DFT results

compound  space group  experiment  theory  remark  result
Al2SnO5  P-1  -  Boltzmann equation in r2SCAN  -  wave-like tunneling fraction of the lattice thermal conductivity at 300 K from the Boltzmann transport equation with r2SCAN 5.32 %; mean phonon Γ/ω at 300 K (r2SCAN BTE) 1.20 %; r2SCAN BTE lattice thermal conductivity at 300 K, averaged over x, y and z 10.14 W m-1 K-1; r²SCAN κl,avg at T = 300 K and grain size d = 20 nm 3.17 W m-1 K-1
Zn2SiS4  I-42m  -  Boltzmann equation in r2SCAN  -  wave-like tunneling fraction of the lattice thermal conductivity at 300 K from the Boltzmann transport equation with r2SCAN 0.74 %; κL,max/κL,min at 300 K (r2SCAN, BTE) 1.38; r2SCAN BTE phonon thermal conductivity κph in the direction of poorest heat conduction at 300 K 11.87 W m-1 K-1; mean phonon Γ/ω at 300 K (r2SCAN BTE) 1.56 %; κl,avg at T = 300 K (r²SCAN) 13.4 W m-1 K-1
Sr2MnS3  Pnma  -  Boltzmann equation in r2SCAN+rVV10  -  wave-like tunneling fraction of the lattice thermal conductivity at 300 K from the Boltzmann transport equation with r2SCAN 7.25 %; mean phonon Γ/ω at 300 K (r2SCAN BTE) 1.59 %
HgZnTeS  R3m  -  Boltzmann equation in r2SCAN+rVV10  -  wave-like tunneling fraction of the lattice thermal conductivity at 300 K from the Boltzmann transport equation with r2SCAN 3.10 %; mean phonon Γ/ω at 300 K (r2SCAN BTE) 3.91 %
Ca2Ga2O5  Pbca  -  Boltzmann equation in r2SCAN  -  wave-like tunneling fraction of the lattice thermal conductivity at 300 K from the Boltzmann transport equation with r2SCAN 30.03 %; κL,max/κL,min (r2SCAN, 300 K) 1.74; lattice thermal conductivity along the least conductive direction at 300 K (r2SCAN) 1.93 W m-1 K-1; mode-averaged phonon linewidth normalized by frequency at 300 K with the r2SCAN meta-GGA 3.1 %; r2SCAN BTE lattice thermal conductivity at 300 K, averaged over x, y and z 2.71 W m-1 K-1
ilmenite cadmium metastannate  -  -  Boltzmann equation in r2SCAN  -  wave-like tunneling fraction of the lattice thermal conductivity at 300 K from the Boltzmann transport equation with r2SCAN 2.86 %; κL,max/κL,min at 300 K (r2SCAN, BTE) 1.44; r2SCAN BTE phonon thermal conductivity κph in the direction of poorest heat conduction at 300 K 6.43 W m-1 K-1; mean phonon Γ/ω at 300 K (r2SCAN BTE) 1.71 %; κl,avg at T = 300 K (r²SCAN) 8.3 W m-1 K-1
Ga5As3S3  Pmm2  -  Boltzmann equation in r2SCAN+rVV10  -  wave-like tunneling fraction of the lattice thermal conductivity at 300 K from the Boltzmann transport equation with r2SCAN 0.71 %; κL,max/κL,min at 300 K (r2SCAN, BTE) 2.68; r2SCAN BTE phonon thermal conductivity κph in the direction of poorest heat conduction at 300 K 7.39 W m-1 K-1; mean phonon Γ/ω at 300 K (r2SCAN BTE) 0.88 %; r2SCAN BTE lattice thermal conductivity at 300 K, averaged over x, y and z 13.07 W m-1 K-1; r²SCAN+rVV10 κl,avg at T = 300 K and grain size d = 20 nm 2.99 W m-1 K-1
stannite Cu2ZnSiTe4  I-42m  -  Boltzmann equation in r2SCAN  -  wave-like tunneling fraction of the lattice thermal conductivity at 300 K from the Boltzmann transport equation with r2SCAN 1.37 %; κL,max/κL,min at 300 K (r2SCAN, BTE) 1.27; r2SCAN BTE phonon thermal conductivity κph in the direction of poorest heat conduction at 300 K 7.31 W m-1 K-1; mean phonon Γ/ω at 300 K (r2SCAN BTE) 1.02 %; r2SCAN BTE lattice thermal conductivity at 300 K, averaged over x, y and z 8.62 W m-1 K-1; r²SCAN κl,avg at T = 300 K and grain size d = 50 nm 3 W m-1 K-1
Bi4CdSe7  P-3m1  -  Boltzmann equation in r2SCAN+rVV10  -  wave-like tunneling fraction of the lattice thermal conductivity at 300 K from the Boltzmann transport equation with r2SCAN 14.34 %; mean phonon Γ/ω at 300 K (r2SCAN BTE) 4.12 %; r2SCAN BTE lattice thermal conductivity at 300 K, averaged over x, y and z 1.49 W m-1 K-1
hexagonal Li2O2  P63/mmc  -  Boltzmann equation in r2SCAN  -  wave-like tunneling fraction of the lattice thermal conductivity at 300 K from the Boltzmann transport equation with r2SCAN 8.05 %; κL,max/κL,min at 300 K (r2SCAN, BTE) 1.29; r2SCAN BTE phonon thermal conductivity κph in the direction of poorest heat conduction at 300 K 5.67 W m-1 K-1; mean phonon Γ/ω at 300 K (r2SCAN BTE) 3.98 %; κl,avg at T = 300 K (r²SCAN) 6.77 W m-1 K-1
CuIn2PS2  I-4m2  -  Boltzmann equation in r2SCAN  -  wave-like tunneling fraction of the lattice thermal conductivity at 300 K from the Boltzmann transport equation with r2SCAN 1.19 %; κL,max/κL,min (r2SCAN, 300 K) 1.34; lattice thermal conductivity along the least conductive direction at 300 K (r2SCAN) 6.51 W m-1 K-1; mode-averaged phonon linewidth normalized by frequency at 300 K with the r2SCAN meta-GGA 1.9 %; r2SCAN BTE lattice thermal conductivity at 300 K, averaged over x, y and z 7.99 W m-1 K-1
In4SnSe4  Pa-3  -  Boltzmann equation in r2SCAN  -  wave-like tunneling fraction of the lattice thermal conductivity at 300 K from the Boltzmann transport equation with r2SCAN 4.93 %; κL,max/κL,min at 300 K (r2SCAN, BTE) 1.00; r2SCAN BTE phonon thermal conductivity κph in the direction of poorest heat conduction at 300 K 2.83 W m-1 K-1; mean phonon Γ/ω at 300 K (r2SCAN BTE) 0.86 %; κl,avg at T = 300 K (r²SCAN) 2.83 W m-1 K-1
CdMnAl4S8  P-4  -  Boltzmann equation in r2SCAN+rVV10  -  wave-like tunneling fraction of the lattice thermal conductivity at 300 K from the Boltzmann transport equation with r2SCAN 2.00 %; mean phonon Γ/ω at 300 K (r2SCAN BTE) 1.00 %
lithium trititanate  P21/m  -  Boltzmann equation in r2SCAN  -  wave-like tunneling fraction of the lattice thermal conductivity at 300 K from the Boltzmann transport equation with r2SCAN 16.87 %; κL,max/κL,min at 300 K (r2SCAN, BTE) 3.17; lattice thermal conductivity along the least conductive direction at 300 K (r2SCAN) 2.16 W m-1 K-1; mean phonon Γ/ω at 300 K (r2SCAN BTE) 3.31 %; r2SCAN BTE lattice thermal conductivity at 300 K, averaged over x, y and z 4.72 W m-1 K-1
Sr4ZrO6  R-3c  -  Boltzmann equation in r2SCAN  -  wave-like tunneling fraction of the lattice thermal conductivity at 300 K from the Boltzmann transport equation with r2SCAN 18.25 %; κL,max/κL,min at 300 K (r2SCAN, BTE) 1.70; lattice thermal conductivity along the least conductive direction at 300 K (r2SCAN) 2.27 W m-1 K-1; mean phonon Γ/ω at 300 K (r2SCAN BTE) 2.99 %; r2SCAN BTE lattice thermal conductivity at 300 K, averaged over x, y and z 2.80 W m-1 K-1
arsenic(III) sulfide  P21/c  As2S3 (amorphous, glass): thermal conductivity = 0.17 W/(m K)  Boltzmann equation in r2SCAN+rVV10  relaxed again to a volume 8% larger than its try's  wave-like tunneling fraction of the lattice thermal conductivity at 300 K from the Boltzmann transport equation with r2SCAN 3.51 %; κL,max/κL,min at 300 K (r2SCAN, BTE) 6.55; κ_lat along the lowest-conductivity axis (T = 300 K, r2SCAN+rVV10) 0.98 W m-1 K-1; mean relative phonon linewidth at 300 K (dispersion-corrected r2SCAN) 1.2 %; r2SCAN BTE lattice thermal conductivity at 300 K, averaged over x, y and z 3.46 W m-1 K-1
In4Sb2S9  P-3c1  -  Boltzmann equation in r2SCAN  -  wave-like tunneling fraction of the lattice thermal conductivity at 300 K from the Boltzmann transport equation with r2SCAN 46.60 %; κL,max/κL,min at 300 K (r2SCAN, BTE) 1.28; r2SCAN BTE phonon thermal conductivity κph in the direction of poorest heat conduction at 300 K 1.06 W m-1 K-1; mean phonon Γ/ω at 300 K (r2SCAN BTE) 7.37 %; r2SCAN BTE lattice thermal conductivity at 300 K, averaged over x, y and z 1.16 W m-1 K-1
Al2GeSe  I-42d  -  Boltzmann equation in r2SCAN+rVV10  -  wave-like tunneling fraction of the lattice thermal conductivity at 300 K from the Boltzmann transport equation with r2SCAN 1.12 %; κL,max/κL,min at 300 K (r2SCAN, BTE) 1.07; r2SCAN BTE phonon thermal conductivity κph in the direction of poorest heat conduction at 300 K 22.77 W m-1 K-1; mean phonon Γ/ω at 300 K (r2SCAN BTE) 0.74 %; average lattice thermal conductivity at 300 K (r2SCAN+rVV10) 23.8 W m-1 K-1
Zn3Ti2O7  Cmc21  -  Boltzmann equation in r2SCAN  -  wave-like tunneling fraction of the lattice thermal conductivity at 300 K from the Boltzmann transport equation with r2SCAN 32.90 %; κL,max/κL,min at 300 K (r2SCAN, BTE) 1.13; lattice thermal conductivity along the least conductive direction at 300 K (r2SCAN) 2.70 W m-1 K-1; mean phonon Γ/ω at 300 K (r2SCAN BTE) 4.82 %; r2SCAN BTE lattice thermal conductivity at 300 K, averaged over x, y and z 2.90 W m-1 K-1
GeAsS  P-1  -  Boltzmann equation in r2SCAN+rVV10  -  wave-like tunneling fraction of the lattice thermal conductivity at 300 K from the Boltzmann transport equation with r2SCAN 0.51 %; κL,max/κL,min at 300 K (r2SCAN, BTE) 9.98; r2SCAN BTE phonon thermal conductivity κph in the direction of poorest heat conduction at 300 K 1.65 W m-1 K-1; mean phonon Γ/ω at 300 K (r2SCAN BTE) 0.87 %; average lattice thermal conductivity at 300 K (r2SCAN+rVV10) 8.3 W m-1 K-1
InSbTe3  R3m  -  Boltzmann equation in r2SCAN+rVV10  -  wave-like tunneling fraction of the lattice thermal conductivity at 300 K from the Boltzmann transport equation with r2SCAN 18.58 %; mean relative phonon linewidth at 300 K (dispersion-corrected r2SCAN) 5.6 %; r2SCAN BTE lattice thermal conductivity at 300 K, averaged over x, y and z 0.76 W m-1 K-1
Sn3Se4  R-3m  -  Boltzmann equation in r2SCAN+rVV10  -  wave-like tunneling fraction of the lattice thermal conductivity at 300 K from the Boltzmann transport equation with r2SCAN 6.28 %; mean phonon Γ/ω at 300 K (r2SCAN BTE) 2.33 %
BaV3O8  P21/m  -  Boltzmann equation in r2SCAN  -  wave-like tunneling fraction of the lattice thermal conductivity at 300 K from the Boltzmann transport equation with r2SCAN 43.21 %; mean phonon Γ/ω at 300 K (r2SCAN BTE) 5.98 %
CsNaTe  P4/nmm  -  Boltzmann equation in r2SCAN+rVV10  -  wave-like tunneling fraction of the lattice thermal conductivity at 300 K from the Boltzmann transport equation with r2SCAN 4.00 %; κL,max/κL,min at 300 K (r2SCAN, BTE) 1.77; r2SCAN BTE phonon thermal conductivity κph in the direction of poorest heat conduction at 300 K 0.85 W m-1 K-1; mean phonon Γ/ω at 300 K (r2SCAN BTE) 2.40 %; r2SCAN BTE lattice thermal conductivity at 300 K, averaged over x, y and z 1.29 W m-1 K-1
In3GaSb4  P-43m  -  Boltzmann equation in r2SCAN+rVV10  -  wave-like tunneling fraction of the lattice thermal conductivity at 300 K from the Boltzmann transport equation with r2SCAN 0.94 %; κL,max/κL,min at 300 K (r2SCAN, BTE) 1.00; r2SCAN BTE phonon thermal conductivity κph in the direction of poorest heat conduction at 300 K 11.83 W m-1 K-1; mean phonon Γ/ω at 300 K (r2SCAN BTE) 0.83 %; average lattice thermal conductivity at 300 K (r2SCAN+rVV10) 11.8 W m-1 K-1
corundum-type indium(III) sulfide  -  -  Boltzmann equation in r2SCAN  -  wave-like tunneling fraction of the lattice thermal conductivity at 300 K from the Boltzmann transport equation with r2SCAN 6.00 %; κL,max/κL,min at 300 K (r2SCAN, BTE) 1.25; r2SCAN BTE phonon thermal conductivity κph in the direction of poorest heat conduction at 300 K 3.51 W m-1 K-1; mean phonon Γ/ω at 300 K (r2SCAN BTE) 3.00 %; r2SCAN BTE lattice thermal conductivity at 300 K, averaged over x, y and z 3.81 W m-1 K-1; r²SCAN κl,avg at T = 300 K and grain size d = 20 nm 1.58 W m-1 K-1
Sr2SeS  R-3m  -  Boltzmann equation in r2SCAN  -  wave-like tunneling fraction of the lattice thermal conductivity at 300 K from the Boltzmann transport equation with r2SCAN 1.05 %; κL,max/κL,min at 300 K (r2SCAN, BTE) 1.03; r2SCAN BTE phonon thermal conductivity κph in the direction of poorest heat conduction at 300 K 7.10 W m-1 K-1; mean phonon Γ/ω at 300 K (r2SCAN BTE) 1.04 %; r2SCAN BTE lattice thermal conductivity at 300 K, averaged over x, y and z 7.16 W m-1 K-1
BeCdSn2As4  I-42m  -  Boltzmann equation in r2SCAN+rVV10  -  wave-like tunneling fraction of the lattice thermal conductivity at 300 K from the Boltzmann transport equation with r2SCAN 0.51 %; κL,max/κL,min at 300 K (r2SCAN, BTE) 1.29; r2SCAN BTE phonon thermal conductivity κph in the direction of poorest heat conduction at 300 K 11.64 W m-1 K-1; mean phonon Γ/ω at 300 K (r2SCAN BTE) 0.55 %; average lattice thermal conductivity at 300 K (r2SCAN+rVV10) 13.9 W m-1 K-1
beta-Ga2O3  C2/m  thermal conductivity = 21 W/(m K) (β)  Boltzmann equation in r2SCAN  -  wave-like tunneling fraction of the lattice thermal conductivity at 300 K from the Boltzmann transport equation with r2SCAN 1.76 %; κL,max/κL,min at 300 K (r2SCAN, BTE) 1.65; r2SCAN BTE phonon thermal conductivity κph in the direction of poorest heat conduction at 300 K 13.47 W m-1 K-1; mean phonon Γ/ω at 300 K (r2SCAN BTE) 1.33 %; κl,avg at T = 300 K (r²SCAN) 17.5 W m-1 K-1
calcium metaborate(I)  -  -  Boltzmann equation in r2SCAN  -  wave-like tunneling fraction of the lattice thermal conductivity at 300 K from the Boltzmann transport equation with r2SCAN 10.66 %; κL,max/κL,min at 300 K (r2SCAN, BTE) 3.79; lattice thermal conductivity along the least conductive direction at 300 K (r2SCAN) 2.23 W m-1 K-1; mean phonon Γ/ω at 300 K (r2SCAN BTE) 3.35 %; r2SCAN BTE lattice thermal conductivity at 300 K, averaged over x, y and z 4.42 W m-1 K-1
CaBi2O4  C2/m  -  Boltzmann equation in r2SCAN+rVV10  -  wave-like tunneling fraction of the lattice thermal conductivity at 300 K from the Boltzmann transport equation with r2SCAN 6.92 %; κL,max/κL,min at 300 K (r2SCAN, BTE) 2.33; r2SCAN BTE phonon thermal conductivity κph in the direction of poorest heat conduction at 300 K 2.72 W m-1 K-1; mean phonon Γ/ω at 300 K (r2SCAN BTE) 3.27 %; r2SCAN BTE lattice thermal conductivity at 300 K, averaged over x, y and z 4.10 W m-1 K-1
chalcopyrite-type zinc silicon phosphide  -  -  Boltzmann equation in r2SCAN  -  wave-like tunneling fraction of the lattice thermal conductivity at 300 K from the Boltzmann transport equation with r2SCAN 0.58 %; κL,max/κL,min at 300 K (r2SCAN, BTE) 1.01; r2SCAN BTE phonon thermal conductivity κph in the direction of poorest heat conduction at 300 K 27.68 W m-1 K-1; mean phonon Γ/ω at 300 K (r2SCAN BTE) 0.62 %; κl,avg at T = 300 K (r²SCAN) 27.7 W m-1 K-1